DFT results

[HSE06] ThGeS in I4/mmm: calculated band gap with spin-orbit coupling = 0.00 eV
[HSE06] Ca3Pd4Bi2 in C2/m: calculated band gap with spin-orbit coupling = 0.00 eV